BEEF-vdW run on tetragonal AgPt₂Hf (I4/mmm, No. 139) finished: resistivity times mean free path, ρλ (in the basal plane) = 19.67 10⁻¹⁶ Ω m², resistivity times mean free path, ρλ (along c) = 9.800 10⁻¹⁶ Ω m²
DFT (r2SCAN) run on trigonal ordered Sn₀.₅Ge₀.₅ (P3m1, No. 156), +1.5% biaxial strain parallel to (11-20) (remark: without LO-TO splitting) finished: highest zone-center phonon frequency = 246 cm-1
DFT (LDA) run on InGaAl2N4 (P-42m) finished: volume = 11.5 Å³/atom
hybrid DFT (HSE06) run on orthorhombic Mo₃Ge₂Si₄ (C222, No. 21) finished: calculated smallest direct gap = 0.975 eV